Simulation summary

| compound | space group | case | method | remark | result | lab value |
|---|---|---|---|---|---|---|
| SbSI | Pnma | +0.75% uniaxial strain along [001] | LDA | doubtful | hole effective mass (harmonic mean over directions) 0.571 m_0 | - |
| face-centered cubic Ru | - | - | LDA | - | N(E) within ~0.2 eV of EF 1.045 states/eV per atom; Fermi-surface average of vF 7.042 10⁵ m/s; G_VRH 205.0 GPa; VRH Young's modulus 515.9 GPa; elastic stiffness constant C11 533.4 GPa; elastic stiffness constant C12 267.1 GPa | Ru (P63/mmc): shear modulus = 172.6 GPa, Young's modulus = 414 GPa (static) |
| Ge2CO2 | I-4m2 | +1% biaxial strain in the (001) plane, other dimensions held | PBE+D3 | without LO-TO splitting | highest-frequency Γ mode without LO–TO splitting 749 cm^-1 | - |
| In2Sb2SeTe5 | R3m, #160 | - | SevenNet-0+D3(BJ) (machine-learned potential) | - | G_VRH 7.18 GPa; VRH Young's modulus 20.34 GPa; elastic stiffness constant C11 57.54 GPa; elastic stiffness constant C12 40.78 GPa; elastic stiffness constant C13 32.04 GPa; elastic stiffness constant C33 45.38 GPa | - |
| SnZr3Hf4 | Pmm2, #25 | -1.5% uniaxial strain along [010] | LDA | - | N(E) within ~0.2 eV of EF 0.874 states/eV per atom; energy difference ΔE with respect to the unstrained lattice 2.019 meV per atom; axial stress under uniaxial loading (tensile positive) -2.302 GPa | - |
| Cu2O | Pn-3m | - | r2SCAN | - | calculated direct band gap 0.690 eV | band gap = 2.0 eV (cuprite) |
| HfSnO3 | Pm-3m, #221 | at 3 GPa | LDA (VWN) | - | calculated direct band gap 1.710 eV | - |
| AlCuPt2 | P4/mmm, #123 | +3% uniaxial strain along [110], other dimensions held | WC | - | N(E) within ~0.2 eV of EF 0.183 states/eV per atom; Fermi-surface average of vF 6.103 10⁵ m/s | - |
| InAgCu2 | P-3m1 | - | WC | - | V/N 15.7 Å³/atom | - |
| TiSi6C7 | R3m | +1.5% uniaxial strain along [0001] | PBEsol | - | effective mass of electrons 1.19 m_0 | - |
| 19H-SiC | P3m1, #156 | +2.25% biaxial strain in the (11-20) plane | PBE | - | calculated energy band gap 1.74 eV | unstrained SiC (6H): band gap = 3.0 eV (approximate value) |
| AuCu3-type Sn3Y | - | - | r2SCAN | doubtful | N(E) within ~0.2 eV of EF 0.452 states/eV per atom; Fermi-surface average of vF 7.279 10⁵ m/s | - |